| compound | symmetry | functional | calculated SOC-corrected minimum direct gap [eV] |
|---|---|---|---|
| Ba₂Ca₂Sb₂S | I4/mmm | r2SCAN+rVV10 | 0.66 |
| Ga₂SnS₄ | Cccm | DFT (r2SCAN) | 2.08 |
| RbLaPo₂ | R-3m | r2SCAN+rVV10 | 1.66 |
| Tl₃Mg₂PaS₆ | C2/m | DFT (r2SCAN) | 1.63 |